Simulation summary

Crystal & Space group & Functional & Result \\
\hline
BaVF6 & R-3m, no. 166 & SevenNet-l3i5 (machine-learned potential) & shear modulus (VRH average) 16.64 GPa; Young's modulus E in the Hill approximation 44.91 GPa; stiffness matrix element C11 79.23 GPa; stiffness matrix element C12 41.39 GPa; stiffness matrix element C13 28.17 GPa; stiffness matrix element C33 93.01 GPa \\
CaLa3Te4 & Cmmm, no. 65 & PET-MAD-S 1.6 (machine-learned potential) & shear modulus (VRH average) 14.15 GPa; Young's modulus E in the Hill approximation 38.80 GPa; Poisson's ratio from the Hill-averaged bulk and shear moduli 0.371; longitudinal sound speed in the polycrystalline material 3.382 km/s; polycrystalline shear wave velocity 1.533 km/s; Debye temperature from elastic constants 159.9 K \\